{"formula": "bare C54-TiSi2(001)", "case": "MoO2Cl2 adsorbed on a full inhibitor layer of butanal (bound by butanal → C4H7O* + H*; 3.8 per nm²), 1.57 nm² cell, gas at 10 Pa", "xc": "transition-state theory on r²SCAN+rVV10", "remark": "not checked against measurements; other bonds change too; the reference layer relaxed to a lower form; the slab has a lower form; with estimated vibrations", "log10(equilibrium coverage) of the molecularly adsorbed species at 400 °C, as a fraction of sites and with reactions neglected": -0.1}
{"formula": "dissociation of adsorbed CH2 into adsorbed CH and H on Mo(321)", "xc": "harmonic transition-state theory on rev-vdW-DF2", "remark": "this method missed its lab check on barriers", "log10 of the forward rate constant in s⁻¹ at 200 °C": 10.3, "log10 of the forward rate constant in s⁻¹ at 300 °C": 10.7, "log10 of the forward rate constant in s⁻¹ at 400 °C": 11.1, "log10 of the backward rate constant in site⁻¹ s⁻¹ at 300 °C and unit coverages": 4.2}
{"formula": "atomic O on the Ni/Si-terminated NiSi(111) surface", "case": "axes b < a < c, 1.3 O atoms/nm², most stable site", "xc": "rev-vdW-DF2", "Δr_max (host atoms) [Å]": 0.12, "host-lattice strain energy [eV]": 0.09}
{"formula": "β-MoSi2", "case": "Ni at an interstitial site (Ni_i), atoms exchanged with reservoirs of the pure elements", "xc": "r²SCAN with HSE06 band edges", "remark": "an unsure finite-size correction; a lower state may be missing; not checked against measurements", "formation energy with the Fermi level at midgap [eV]": 1.88, "favored charge state for the Fermi level at the gap center [e]": 0.00}
{"formula": "a-In–Ga–Zn–O with cation ratio In:Ga:Zn = 3:1:2", "case": "Zn atom (bonded to 4 O and 1 H; to 4 O without the defect; 1.72 Å from the defect) at interstitial H (charge -1; as H on metal; nearest metals Zn at 1.7 Å, Zn at 1.7 Å, In at 3.0 Å, In at 3.2 Å and Ga at 3.3 Å)", "xc": "DFT-r2SCAN", "remark": "not checked against measurements; a learned potential made the glass; the structure isn't a minimum in HSE06; usually not the lowest form at this charge; includes a lasting rearrangement of the glass; without the cell's charged background, about 0.2 eV higher per unit of positive charge; with the core hole its sign may differ", "initial-state zinc 1s core-electron binding energy minus its mean value in the film without defects [eV]": 0.20, "initial-state Zn 1s core-level binding energy shift relative to the same atom in the defect-free structure [eV]": 0.10}
{"formula": "Lu,Ta-codoped polar orthorhombic HfO2 (Pca2₁) with 12.5% Lu and 12.5% Ta on the cation sites", "case": "at zero stress, one Hf24Lu4Ta4O64 SQS realization, spatially uniform switching, roles of polar and spacer layers exchanged", "xc": "DFT-PBEsol", "remark": "not checked against measurements", "energy of the switched state referenced to the as-built state, dopants staying on the same sites [meV per formula unit]": -4.3, "spontaneous polarisation along c, taken as half the switched charge [μC cm⁻²]": 54.0}
{"formula": "diffusion of the Si self-interstitial in bulk CoSi2", "xc": "DFT-PBEsol", "remark": "the same calculation in r2SCAN missed its lab check; the defect's lowest form includes an antisite, and might come apart", "migration activation energy [eV]": 2.78}
{"formula": "amorphous In2O3", "case": "In atom (bonded to 5 O; 2.58 Å from the defect) at interstitial H (charge +1; as a hydroxyl; nearest metals In at 2.6 Å, In at 2.6 Å, In at 2.9 Å, In at 3.0 Å and In at 3.2 Å)", "xc": "HSE06 on r²SCAN geometries", "remark": "such values missed their lab check, which had only other elements; a learned potential made the glass", "¹¹⁵In NMR quadrupolar coupling parameter C_Q [MHz]": 174}